Calculated properties

Y5Co2Al2 (space group Pbam) | DFT (r2SCAN) | max. atomic-sphere spin moment ms: 1.09 μB | energy by which the best altermagnetic configuration is favored over the best non-altermagnetic one: -14 meV per magnetic atom